gaseous Cu(acac)(py), name: (acetylacetonato)(pyridine)copper
functional: r2SCAN-D4//ωB97X-D3(BJ)
remark: not checked against measurements
EA_adiab: 0.50 eV
vertical detachment energy (VDE) of the anion: 0.62 eV

gaseous TiCl4(NCMe), name: (acetonitrile)tetrachlorotitanium
functional: CCSD(T)//ωB97X-D3(BJ)
remark: not checked against measurements; a large triples correction; the ion may have a lower form
AEA (anion consists of loosely bound fragments): 2.77 eV

gaseous MnH2, name: manganese dihydride
functional: r2SCAN-D4//ωB97X-D3(BJ)
EA_adiab: 0.52 eV

gaseous NbI5, name: niobium pentaiodide
functional: CCSD(T)//ωB97X-D3(BJ)
remark: not checked against measurements; this method's vertical and adiabatic electronic energies are in an impossible order, so at least one is poor
EA_adiab: 3.51 eV

gaseous B(OH2), name: aquaboron
functional: PBE0-D3(BJ)//ωB97X-D3(BJ)
remark: not checked against measurements; the neutral has a lower form; this method's vertical and adiabatic electronic energies are in an impossible order, so at least one is poor
AEA (anion consists of loosely bound fragments): 5.48 eV

gaseous Mo(PMe3), name: (trimethylphosphine)molybdenum
functional: B2GP-PLYP-D3(BJ)//ωB97X-D3(BJ)
remark: not checked against measurements; a ground state's spin is unsure
AEA (anion consists of loosely bound fragments): 0.24 eV

gaseous Ti(O)H, name: hydridooxotitanium
functional: CCSD(T)//ωB97X-D3(BJ)
EA_adiab: 1.17 eV

gaseous NbHEt2, name: diethylhydridoniobium
functional: ωB97M-V//ωB97X-D3(BJ)
remark: not checked against measurements
adiabatic EA with rearrangement of the anion: 0.48 eV

gaseous Hf(OMe)3(OSiMe3), name: trimethoxo(trimethylsiloxo)hafnium
functional: B2GP-PLYP-D3(BJ)//ωB97X-D3(BJ)
remark: not checked against measurements; the ion is at best metastable
EA_adiab: -0.67 eV
vertical detachment energy (VDE) of the anion: 1.18 eV

gaseous W(PH3), name: (phosphine)tungsten
functional: PBE0-D3(BJ)//ωB97X-D3(BJ)
remark: not checked against measurements; a ground state's spin is unsure; the neutral has a lower form; this method's vertical and adiabatic electronic energies are in an impossible order, so at least one is poor
adiabatic EA with rearrangement of the anion: 2.17 eV

gaseous RhO2, name: rhodium dioxide
functional: ωB97M-V//ωB97X-D3(BJ)
EA_adiab: 2.73 eV

gaseous MoCl(NCMe)2, name: bis(acetonitrile)chloromolybdenum
functional: B2GP-PLYP-D3(BJ)//ωB97X-D3(BJ)
remark: not checked against measurements; the ion may have a lower form
EA_adiab: 1.44 eV

gaseous BMe(acac), name: (acetylacetonato)(methyl)boron
functional: ωB97M-V//ωB97X-D3(BJ)
remark: not checked against measurements; the ion is at best metastable
EA_adiab: -0.07 eV

gaseous WCl4(OSiMe3), name: tetrachloro(trimethylsiloxo)tungsten
functional: ωB97M-V//ωB97X-D3(BJ)
remark: not checked against measurements
EA_adiab: 2.87 eV

gaseous AlMe(acac), name: (acetylacetonato)(methyl)aluminium
functional: CCSD(T)//ωB97X-D3(BJ)
remark: not checked against measurements; a ground state's spin is unsure
EA_adiab: 0.85 eV
vertical detachment energy (VDE) of the anion: 1.12 eV

gaseous Cu(Me-amd)2, name: bis(N,N'-dimethylacetamidinato)copper
functional: B2GP-PLYP-D3(BJ)//ωB97X-D3(BJ)
remark: not checked against measurements; the double hybrid and the other functionals disagree
adiabatic EA with rearrangement of the anion: 2.51 eV

gaseous Ru(PMe3), name: (trimethylphosphine)ruthenium
functional: B2GP-PLYP-D3(BJ)//ωB97X-D3(BJ)
remark: not checked against measurements; spin-contaminated; this method's vertical and adiabatic electronic energies are in an impossible order, so at least one is poor
EA_adiab: 0.48 eV

gaseous GaMe2(PH3), name: dimethyl(phosphine)gallium
functional: ωB97M-V//ωB97X-D3(BJ)
remark: not checked against measurements
AEA (anion consists of loosely bound fragments): 0.90 eV
VDE of the anion (dissociated into weakly bound fragments): 1.40 eV

gaseous SiF3(iPr-amd), name: (N,N'-diisopropylacetamidinato)trifluorosilane
functional: PBE0-D3(BJ)//ωB97X-D3(BJ)
remark: not checked against measurements; the ion is at best metastable; a dipole-bound anion wouldn't show in this basis
EA_adiab: 0.00 eV

gaseous MgCp(NHMe), name: (cyclopentadienyl)(methylamido)magnesium
functional: CCSD(T)//ωB97X-D3(BJ)
remark: not checked against measurements; the ion is at best metastable
EA_adiab: 0.03 eV
vertical detachment energy (VDE) of the anion: 0.61 eV